Calculated properties

r2SCAN+rVV10 run on single Fe adatom on the Co(0001) surface, unreacted adsorbed state (remark: this method missed its lab check) finished: E_bind vs. free atom (> 0 if bound) = 4.09 eV
PBEsol run on single W adatom on bare C54-TiSi2(001), unreacted adsorbed state (remark: the same calculation in r2SCAN+rVV10 missed its lab check; rests on an intact structure that is metastable against reacting with the surface; the thin slab distorts; the surface is metastable, as it has a lower form) finished: E_bind vs. free atom (> 0 if bound) = 6.02 eV
PBEsol run on single Fe adatom on the Ti(0001) surface, unreacted adsorbed state (remark: the same calculation in r2SCAN+rVV10 missed its lab check; includes a change of the slab's own moment; the program warned about an electronic state; the slab's magnetism may be an artefact) finished: E_bind vs. free atom (> 0 if bound) = 5.26 eV